Computed values

SrRu2SiBi2 (P2_1/m)
functional: r²SCAN
density ρ: 8.61 g/cc
ΔE vs. competing phases: 88 meV atom⁻¹
atomisation energy per atom: 4.42 eV/atom
density of states at the Fermi level: 0.48 per eV per atom

TcCCl7 (C2/m)
functional: r2SCAN+rVV10
density ρ: 2.81 g/cc
ΔE vs. competing phases: 6 meV atom⁻¹
atomisation energy per atom: 3.32 eV/atom